Computed values

- cubic dicalcium silicide: the RPA on two polymorphs (on r2SCAN's orbitals) energy above the other structure by the RPA -7 meV per atom
- cubic boron nitride: the RPA on two polymorphs (on r2SCAN's orbitals) energy above the other structure by the RPA -14 meV per atom
- rutile-type zirconium dioxide in P4_2/mnm, No. 136: the RPA on two polymorphs (on r2SCAN's orbitals) energy above the other structure by the RPA 64 meV per atom
- vanadium dioxyfluoride in Cc, No. 9: the RPA on two polymorphs (on r2SCAN's orbitals) energy above the other structure by the RPA -7 meV per atom
- B6S in R-3m, No. 166: the RPA on two polymorphs (on r2SCAN's orbitals) energy above the other structure by the RPA 36 meV per atom